Computed values

Formula; Space group; Case; Functional; Result
rhombohedral bismuth(III) selenide; #166; rhodium at the bismuth position; DD-RSH-CAM; "nearest-neighbor Rh-Se distance (charge state 0) 2.52 Å; Rh dopant offset from the lattice site at q = 0 0.35 Å"
monoclinic arsenic selenide; -; rhodium at the arsenic position, 4e site, 3-fold Se coordination, ⟨d⟩ = 2.42 Å; DD-RSH-CAM; "nearest-neighbor Rh-Se distance (charge state +2) 2.37 Å; Rh dopant offset from the lattice site at q = +2 1.09 Å; nearest-neighbor Rh-Se distance (charge state 0) 2.35 Å; Rh dopant offset from the lattice site at q = 0 0.50 Å; nearest-neighbor Rh-Se distance (charge state -1) 2.45 Å; Rh dopant offset from the lattice site at q = -1 0.48 Å"